Simulation summary

Q: What does HSE06 on r2SCAN geometries give for an O atom (of a hydroxyl; neighbours Zn at 1.99 Å (which has 4 O), Ga at 2.01 Å (4 O), Zn at 2.25 Å (4 O); H at 0.992 Å; 0.99 Å from the defect) at interstitial H (charge +1; as a hydroxyl; nearest metals Zn at 2.4 Å, Ga at 2.4 Å, Zn at 2.6 Å, In at 2.7 Å and Ga at 3.3 Å) in amorphous In-Ga-Zn-O (In:Ga:Zn = 1:1:4) (remark: such values missed their lab check; a learned potential made the glass; includes a lasting rearrangement of the glass; the sign means little, as η is near 1)?
A: The ¹⁷O quadrupole coupling C_Q (eQV_zz/h) is 5.10 MHz and the electric-field-gradient (EFG) asymmetry η is 0.89.

Task: estimate the PBEsol (partly with r2SCAN force constants) + T-matrix and Boltzmann transport result for the point defect $\mathrm{Cr_{Al}}$ in 2H-aluminium nitride (neutral, 3 unpaired electrons, 1e20 defects/cm³) (remark: the same calculation in r2SCAN missed its lab check; leaves out scattering by the defect's spin or reorientation; from a small supercell, whose images affect the defect strongly; the force constants are rough; sensitive to a small gap between the defect's levels).
Answer: average inverse relaxation time for phonon-defect scattering at 2 THz (force-constant change ΔK only) 4.9 ns⁻¹, average inverse relaxation time for phonon-defect scattering at 3 THz (force-constant change ΔK only) 46 ns⁻¹, average inverse relaxation time for phonon-defect scattering at 4 THz (force-constant change ΔK only) 160 ns⁻¹, average inverse relaxation time for phonon-defect scattering at 6 THz (force-constant change ΔK only) 100 ns⁻¹, average inverse relaxation time for phonon-defect scattering at 8 THz (force-constant change ΔK only) 60 ns⁻¹ and average inverse relaxation time for phonon-defect scattering at 12 THz (force-constant change ΔK only) 36 ns⁻¹

Q: What does r2SCAN with HSE06 band edges + a polaron self-interaction correction give for the point defect $\mathrm{Ca_{Y}}$ in Y$_{3}$Al$_{5}$O$_{12}$ garnet (remark: such peaks were too low in GaN; this method missed its lab check on levels)?
A: The E$_{em}$ (radiative e⁻ capture, initial charge 0) is 3.66 eV.

Q: What does r2SCAN on HSE06 geometries give for the point defect $\mathrm{Tc_{Si}}$ in 4H-carborundum (4H polytype, charge +1, spin 1, on the quasi-cubic site of Si, about C3v symmetry, nucleus: C with 4 Si at 1.87 to 1.89 Å, 4.38 Å from the atom with the most spin, mean of 6 alike)?
A: The atomic spin population (Voronoi partitioning) is 0.004 electrons.

Task: estimate the harmonic transition-state theory on r2SCAN+rVV10//rev-vdW-DF2 result for CNH$_{2}$* → NH$_{2}$* + C* on Al-terminated NiAl(100) (remark: the same calculation in rev-vdW-DF2 missed its lab check on barriers).
Answer: log10(k$_{f}$/s⁻¹) at 200 °C 8.4, log10(k$_{f}$/s⁻¹) at 300 °C 9.3, log10(k$_{f}$/s⁻¹) at 400 °C 9.9 and base-10 logarithm of the per-site reverse rate constant in s⁻¹ at 300 °C and unit coverages -10.7

Task: estimate the r2SCAN+rVV10 result for an N atom (bonded to 2 H and C, and to Al of the surface) of intact adsorbed EtNH2 on am-Al$_{2}$O$_{3}$ with a surface OH concentration of 7.2 per nm² (coverage 0.90 per nm²) (remark: one small patch, and a learned potential made the glass; the surface is metastable, as it has a lower form).
Answer: nitrogen–hydrogen bond length 1.02 Å, nitrogen–carbon bond length 1.49 Å, adsorbate–substrate bond distance d(N–Al) 2.03 Å and perpendicular height above the outermost heavy atom of the adsorbate-free substrate 0.0 Å

Q: What does HSE06 ΔSCF on r2SCAN geometries give for Ag on Ti's site in tetragonal SrTiO3 (I4/mcm) (charge -3, atom: Sr with 12 O at 2.55 to 3.04 Å, 3.3 Å from the defect) (remark: such values missed their lab check, which had only other elements)?
A: The Sr 3d XPS chemical shift relative to the defect-free host is 0.11 eV.

Task: estimate the optB88-vdW//rev-vdW-DF2 result for H$_{2}$O adsorbed on the (211) face of iridium after preadsorption of 1.6 C5H4CH3 groups per nm² (1.82 nm² cell) (remark: the same calculation in rev-vdW-DF2 missed its lab check on clean surfaces; the clean surface's cell may differ in width).
Answer: ΔΔE_ads vs. clean surface (positive = weaker binding) 0.08 eV

Q: What does HSE06 on r2SCAN geometries give for an O atom (bonded to 2 In, 1 Ga and 1 Zn; 3.45 Å from the defect) at interstitial H (charge -1; as H on metal; nearest metals In at 1.8 Å, In at 2.1 Å, Ga at 2.7 Å, Ga at 2.8 Å and In at 3.2 Å) in amorphous In-Ga-Zn-O (In:Ga:Zn = 2:3:1) (remark: such values missed their lab check; a learned potential made the glass; the structure isn't a minimum in HSE06; usually not the lowest form at this charge; includes a lasting rearrangement of the glass)?
A: The ¹⁷O quadrupole coupling C_Q (eQV_zz/h) is 3.52 MHz.

Q: What does ωB97M-V/SMD//B3LYP-D4 give for the Si–N bond-breaking reaction between H$_{2}$PO$_{4}$⁻ and a cluster mimicking silicon nitride (Si(NH$_{2}$)F$_{2}$-N(SiH$_{3}$)$_{2}$) under aqueous conditions (3 further explicit waters, etchant at 1 mol/L, associative path) (remark: this method missed its lab check)?
A: The electronic energy of the 4th TS (H is transferred) minus the sum of the electronic energies of the isolated reactants is -103.4 kJ/mol, the ΔE$_{el}$ for separated reactants → Int4 (adduct) is -108.2 kJ/mol, the electronic energy of TS5 relative to separated reactants, H transfer is -89.0 kJ/mol, the electronic energy of INT5 (adduct) relative to the isolated reactants is -119.4 kJ/mol, the ΔE(TS6) relative to separated reactants, Si-N bond cleavage is -92.8 kJ/mol and the electronic energy of the exit-channel complex relative to the separated-reactant asymptote is -133.2 kJ/mol.

Q: What does r2SCAN with a full core hole give for an O atom (neighbours Ga at 1.90 Å (which has 4 O), Zn at 1.98 Å (4 O), Zn at 2.05 Å (4 O), Zn at 2.10 Å (4 O); 1.75 Å from the defect) at an O vacancy (charge +2; the missing O was bonded to 2 Ga and 2 Zn; nearest metals Ga at 1.8 Å, Zn at 2.3 Å, Zn at 2.6 Å, Ga at 2.6 Å and Zn at 3.0 Å) in Ga-Zn-O in the amorphous phase (Ga:Zn at. ratio 2:1) (1 eV broadening, energy scale calibrated to ZnO's measured peak) (remark: such values missed their lab check; a learned potential made the glass; includes a lasting rearrangement of the glass)?
A: The onset energy of the oxygen K-edge NEXAFS spectrum at the 0.25 Mb level is 531.91 eV, the normalized first moment of the O K-edge XAS spectrum over 528–548 eV is 538.48 eV, the O K-edge XANES peak energy (peak 1 of 3) is 532.8 eV, the E$_{peak}$ (O K-edge XAS, 2nd of 3 peaks) is 537.5 eV and the O K-edge absorption peak energy (3rd of 3 peaks) is 540.7 eV.

Task: estimate the transition-state theory with Eckart tunneling on PBE0-D3(BJ)//ωB97X-D3(BJ) result for the gas-phase reaction Hf(MeCp)2(CH3)2 + cyclo[NHSiH2NHSiH2] → Hf(NHSiH2NHSiH2CH3)(MeCp)2(CH3) (second reactant: a molecular model of a silazane ring of two Si; surface modeled: silicon nitride) (remark: not checked against measurements; a structure keeps a stray imaginary mode).
Answer: log10 k$_{HPL}$ at 100 °C (k in cm³/molecule/s) -24.0, log10 k$_{HPL}$ at 200 °C (k in cm³/molecule/s) -22.7, log10 k$_{HPL}$ at 300 °C (k in cm³/molecule/s) -21.7 and log10 k$_{HPL}$ at 400 °C (k in cm³/molecule/s) -21.1

Q: What does r2SCAN+rVV10//rev-vdW-DF2 give for the reaction Mo((CH3)3CN)(N(CH3)2)* → Mo(N(CH3)2)* + (CH3)3CN* on Mo/Si-terminated tetragonal MoSi2(110) (remark: this method puts whole depositions too far uphill)?
A: The energy change of the surface reaction, each species adsorbed on its own is 0.32 eV.

Q: What does TASK on r2SCAN geometries give for the F-43m InP host with lead incorporated at 3.12% of the indium lattice positions (6.1×10²⁰ cm⁻³) (periodic array of neutral dopants, at the undoped r2SCAN+rVV10 lattice, no spin-orbit coupling) (remark: not checked against measurements)?
A: The calculated mean energy of the minority-spin Pb s level in the gap (above the valence band edge) is 1.59 eV, the calculated bottom of the minority-spin Pb s level in the gap (above the valence band edge) is 1.46 eV, the calculated top of the minority-spin Pb s level in the gap (above the valence band edge) is 1.65 eV, the filling of the minority-spin Pb s level in the gap is 0.0 % and the share on Pb of the minority-spin Pb s level in the gap is 28 %.

Q: What does LDA on r2SCAN+rVV10 geometries give for an unsupported ($\bar{1}$11) nanosheet comprising 6 cationic layers of m-HfO$_{2}$ (P21/c) (with 2 H2O taken up on each face, doped with 2 Gd for Hf and 1 O vacancy per 44 Å² cell, dopants in the outermost cation layer) (remark: the same calculation in r2SCAN+rVV10 missed its lab check)?
A: The energy of segregation from the middle of the film (negative if exothermic) is -0.946 eV per Gd.

Q: What does r2SCAN+rVV10 give for the reaction Hf* + 4 F* + DME(g) → Hf vacancy + HfF4(DME)(g) (DME = 1,2-dimethoxyethane) at a top Hf atom (originally bonded to 6 F; already out on the surface, 6.3 Å from its lattice site) on fluorine-terminated m-HfO$_{2}$($\bar{1}$11) with a F surface density of 18.3 nm⁻² (in a rebuilt form of the surface, 1.31 nm² cell) (remark: not checked against measurements; the surface has many rebuilt forms, and lower ones may exist; the surface is metastable, as it has a lower form)?
A: The overall reaction energy per atom removed is 1.08 eV.